{"formula": "Ta₃Ge₂Si₄", "case": "(001)-cut slab, film thickness ca. 13 Å, {0001} surface in the underlying hexagonal setting, Pt substitution at the outermost Si positions", "xc": "DFT-PBEsol", "average nearest-neighbor distance ⟨d_NN⟩ [Å]": 2.614, "out-of-plane distance between the outermost atoms [Å]": 11.41, "nearest-neighbour distance from a substitution site to the rest of the slab [Å]": 2.700}
{"formula": "AlCaSi", "case": "(11-20)-cut slab, film thickness ~10 Å, plane indexed on the ordered lattice, Sr replacing the outermost Ca atoms", "xc": "DFT-PBEsol", "average nearest-neighbor distance ⟨d_NN⟩ [Å]": 2.676, "out-of-plane distance between the outermost atoms [Å]": 9.040, "nearest-neighbour distance from a substitution site to the rest of the slab [Å]": 3.133}
{"formula": "ZnCdS₂", "sg": "R3m, no. 160", "case": "(11-20) surface plane, 3.9 Å slab", "xc": "DFT-PBEsol", "average nearest-neighbor distance ⟨d_NN⟩ [Å]": 2.295, "slab thickness between the outermost nuclei [Å]": 2.535, "minimum distance between any two atoms [Å]": 2.239}
{"formula": "VPtSi", "sg": "F-43m", "case": "(110) surface, 10.2 Å film", "xc": "DFT-PBEsol", "remark": "doubtful", "average nearest-neighbor distance ⟨d_NN⟩ [Å]": 2.442, "slab thickness between the outermost nuclei [Å]": 8.222, "minimum distance between any two atoms [Å]": 2.360}
{"formula": "WP₂", "sg": "C2/m, no. 12", "case": "(100) surface plane, 3.7 Å slab", "xc": "DFT-PBE", "average nearest-neighbor distance ⟨d_NN⟩ [Å]": 2.438, "slab thickness between the outermost nuclei [Å]": 1.929, "minimum distance between any two atoms [Å]": 2.433}
{"formula": "Pd₂CaGe₂", "sg": "I4/mmm, no. 139", "case": "(100) surface plane, 4.4 Å slab", "xc": "DFT-PBE", "average nearest-neighbor distance ⟨d_NN⟩ [Å]": 2.569, "slab thickness between the outermost nuclei [Å]": 2.655, "minimum distance between any two atoms [Å]": 2.486}
{"formula": "Sn₃GeSe₈", "sg": "P2/m, no. 10", "case": "two-dimensional (2D) nanosheet, 1-layer", "xc": "r²SCAN+D3(BJ)", "average nearest-neighbor distance ⟨d_NN⟩ [Å]": 2.646, "out-of-plane distance between the outermost atoms [Å]": 3.223, "cell parameter a [Å]": 3.768, "cell length b [Å]": 13.04}
{"formula": "NbAsP", "sg": "C2/m, no. 12", "case": "(100) surface plane, 16.1 Å slab", "xc": "DFT-PBE", "average nearest-neighbor distance ⟨d_NN⟩ [Å]": 2.570, "slab thickness between the outermost nuclei [Å]": 14.16, "minimum distance between any two atoms [Å]": 2.453}
{"formula": "MnP-type WP", "sg": "Pnma, no. 62", "case": "(100) surface plane, 14.2 Å slab", "xc": "DFT (LDA)", "average nearest-neighbor distance ⟨d_NN⟩ [Å]": 2.435, "slab thickness between the outermost nuclei [Å]": 13.05, "minimum distance between any two atoms [Å]": 2.400}
{"formula": "YNaF₄", "case": "(11-20)-cut slab, thickness ≈ 8 Å, indexed as {110} in the underlying cubic cell, Sb substituted for the outermost Y", "xc": "DFT (LDA)", "average nearest-neighbor distance ⟨d_NN⟩ [Å]": 2.138, "out-of-plane distance between the outermost atoms [Å]": 5.873, "nearest-neighbour distance from a substitution site to the rest of the slab [Å]": 2.070}
{"formula": "MnP-type NiSi", "sg": "Pnma, no. 62", "case": "(100) surface plane, 5.1 Å slab", "xc": "DFT-PBEsol", "average nearest-neighbor distance ⟨d_NN⟩ [Å]": 2.259, "slab thickness between the outermost nuclei [Å]": 4.103, "minimum distance between any two atoms [Å]": 2.244}
{"formula": "BiYSSe₂", "sg": "R3m, no. 160", "case": "two-dimensional (2D) nanosheet, 2 layers thick", "xc": "PBE+D3(BJ)", "average nearest-neighbor distance ⟨d_NN⟩ [Å]": 2.785, "out-of-plane distance between the outermost atoms [Å]": 16.05, "average interlayer spacing [Å]": 9.451}
{"formula": "ZrSnTe4", "sg": "P2/m", "case": "sheet, 2 layers", "xc": "PBE+D3(BJ)", "average nearest-neighbor distance ⟨d_NN⟩ [Å]": 2.896, "out-of-plane distance between the outermost atoms [Å]": 10.18, "average interlayer spacing [Å]": 6.582}
{"formula": "CoTe₂", "case": "(010)-cut slab, ~9 Å thick, outermost Te replaced by Se", "xc": "DFT-PBEsol", "average nearest-neighbor distance ⟨d_NN⟩ [Å]": 2.431, "out-of-plane distance between the outermost atoms [Å]": 7.586, "nearest-neighbour distance from a substitution site to the rest of the slab [Å]": 2.349}
{"formula": "TiHfO₄", "sg": "P2₁/c, no. 14", "case": "(001) surface plane, 7.8 Å slab", "xc": "DFT-PBE", "average nearest-neighbor distance ⟨d_NN⟩ [Å]": 1.925, "slab thickness between the outermost nuclei [Å]": 6.663, "minimum distance between any two atoms [Å]": 1.811}
{"formula": "TlSe", "sg": "I4/mcm", "case": "(101) surface, 10.3 Å film", "xc": "DFT (LDA)", "average nearest-neighbor distance ⟨d_NN⟩ [Å]": 2.706, "slab thickness between the outermost nuclei [Å]": 8.853, "minimum distance between any two atoms [Å]": 2.549}
{"formula": "MgSrSe₂", "sg": "P4/mmm, no. 123", "case": "(110) surface plane, 11.8 Å slab", "xc": "DFT-r2SCAN", "average nearest-neighbor distance ⟨d_NN⟩ [Å]": 2.802, "slab thickness between the outermost nuclei [Å]": 9.260, "minimum distance between any two atoms [Å]": 2.610}
{"formula": "SnSSe", "sg": "Cm, no. 8", "case": "two-dimensional (2D) nanosheet, 2 layers thick", "xc": "r²SCAN+D3(BJ)", "average nearest-neighbor distance ⟨d_NN⟩ [Å]": 2.615, "out-of-plane distance between the outermost atoms [Å]": 9.403, "average interlayer spacing [Å]": 6.144}
{"formula": "TiSiO₄", "sg": "Imm2, no. 44", "case": "(110) surface plane, 4.9 Å slab", "xc": "DFT-PBEsol", "average nearest-neighbor distance ⟨d_NN⟩ [Å]": 1.662, "slab thickness between the outermost nuclei [Å]": 4.543, "minimum distance between any two atoms [Å]": 1.545}
{"formula": "vacancy-ordered double perovskite SnCs₂Cl₆", "case": "(111) surface plane, 6.2 Å slab", "xc": "DFT-r2SCAN", "average nearest-neighbor distance ⟨d_NN⟩ [Å]": 2.710, "slab thickness between the outermost nuclei [Å]": 2.818, "minimum distance between any two atoms [Å]": 2.457}
{"formula": "NbGa3", "sg": "I4/mmm", "case": "(100) surface, 5.7 Å film", "xc": "DFT-PBEsol", "average nearest-neighbor distance ⟨d_NN⟩ [Å]": 2.678, "slab thickness between the outermost nuclei [Å]": 3.884, "minimum distance between any two atoms [Å]": 2.596}
{"formula": "thortveitite-type In₂Si₂O₇", "case": "(110) surface plane, 15.6 Å slab", "xc": "DFT-PBEsol", "average nearest-neighbor distance ⟨d_NN⟩ [Å]": 1.726, "slab thickness between the outermost nuclei [Å]": 14.73, "minimum distance between any two atoms [Å]": 1.618}
{"formula": "SnBa", "sg": "Cmcm, no. 63", "case": "(001) surface plane, 14.2 Å slab", "xc": "DFT-PBE", "average nearest-neighbor distance ⟨d_NN⟩ [Å]": 3.302, "slab thickness between the outermost nuclei [Å]": 12.25, "minimum distance between any two atoms [Å]": 2.911}
{"formula": "W₂Ta", "sg": "Fmmm, no. 69", "case": "(001) surface plane, 6.8 Å slab", "xc": "DFT-PBE", "average nearest-neighbor distance ⟨d_NN⟩ [Å]": 2.766, "slab thickness between the outermost nuclei [Å]": 4.501, "minimum distance between any two atoms [Å]": 2.766}